DFT (r2SCAN) run on cubic Cu2C in Fm-3m, no. 225 finished: mean density of states in a window of roughly ±0.2 eV centred on E_F = 0.482 states/eV per atom, average band velocity magnitude at E_F = 6.957 10⁵ m/s
hybrid DFT (HSE06) run on orthorhombic PtRh2 in Immm, no. 71 finished: mean density of states in a window of roughly ±0.2 eV centred on E_F = 1.142 states/eV per atom, average band velocity magnitude at E_F = 5.012 10⁵ m/s
r2SCAN+D3(BJ) run on orthorhombic SnSiC in Imm2, no. 44 finished: mean density of states in a window of roughly ±0.2 eV centred on E_F = 0.190 states/eV per atom
DFT (r2SCAN) run on monoclinic ordered Mo0.25W0.75 in P2/m, no. 10, using the TiW3 cell parameters finished: mean density of states in a window of roughly ±0.2 eV centred on E_F = 0.429 states/eV per atom, average band velocity magnitude at E_F = 7.966 10⁵ m/s, ħω_p (directional average) = 7.623 eV, mean ρ_0 × λ over crystal directions = 8.056 10⁻¹⁶ Ω m²
AM05 run on NiPd3In2 in P-3m1 finished: mean density of states in a window of roughly ±0.2 eV centred on E_F = 0.433 states/eV per atom
WC run on omega-Nb in P6/mmm, +3% uniaxial strain along [1-100] finished: mean density of states in a window of roughly ±0.2 eV centred on E_F = 0.966 states/eV per atom, average band velocity magnitude at E_F = 4.442 10⁵ m/s, strain energy = 7.513 meV atom⁻¹, tension-positive uniaxial stress = 4.695 GPa
WC run on alpha-VIr in Cmmm, -1.5% uniaxial strain along [100], other dimensions held (remark: doubtful: the average over energy may be far from the value at the Fermi level itself, and can even change the other way) finished: mean density of states in a window of roughly ±0.2 eV centred on E_F = 0.621 states/eV per atom
hybrid DFT (HSE06) run on orthorhombic NbTaZr2Ge2 in Immm, no. 71, +1.5% (001) biaxial strain finished: mean density of states in a window of roughly ±0.2 eV centred on E_F = 0.372 states/eV per atom, strain energy = 8.461 meV atom⁻¹, direction-averaged in-plane stress σ_ip (positive for tension) = 4.758 GPa
DFT (r2SCAN) run on tetragonal CdHf in P4/nmm, no. 129 finished: mean density of states in a window of roughly ±0.2 eV centred on E_F = 0.480 states/eV per atom, ħω_p (directional average) = 4.649 eV, unscreened plasma energy in the basal plane = 4.920 eV, c-axis Drude plasma frequency = 4.053 eV, mean ρ_0 × λ over crystal directions = 16.54 10⁻¹⁶ Ω m², resistivity–mean free path product in the basal plane = 14.87 10⁻¹⁶ Ω m²
DFT (PBEsol) run on VSe in P63/mmc, -2% uniaxial strain along [0001] (remark: not the ground state) finished: mean density of states in a window of roughly ±0.2 eV centred on E_F = 0.873 states/eV per atom, average band velocity magnitude at E_F = 2.280 10⁵ m/s, spin polarisation of the electronic states near the Fermi level = 38.39 %, maximum spin magnetic moment on a single atom = 1.797 μB, strain energy = 1.241 meV atom⁻¹, tension-positive uniaxial stress = -1.684 GPa
WC run on tetragonal WHfGe2Si2 in P4mm, no. 99 finished: mean density of states in a window of roughly ±0.2 eV centred on E_F = 0.290 states/eV per atom
r2SCAN+rVV10 run on NbW3Al4 in Pm finished: mean density of states in a window of roughly ±0.2 eV centred on E_F = 0.425 states/eV per atom
DFT-LDA run on tetragonal InAu2Si3 in P-4m2, no. 115 finished: mean density of states in a window of roughly ±0.2 eV centred on E_F = 0.343 states/eV per atom
DFT-LDA run on SrCd2PtPb in I4mm, on the lattice of SrMg2PtPb finished: mean density of states in a window of roughly ±0.2 eV centred on E_F = 0.525 states/eV per atom
r2SCAN+SOC run on orthorhombic CuRhIr2 in Pmm2, no. 25 finished: mean density of states in a window of roughly ±0.2 eV centred on E_F = 1.002 states/eV per atom, average band velocity magnitude at E_F = 3.303 10⁵ m/s
hybrid DFT (HSE06) run on HfAuAg2 in I4/mmm finished: mean density of states in a window of roughly ±0.2 eV centred on E_F = 0.427 states/eV per atom, average band velocity magnitude at E_F = 5.637 10⁵ m/s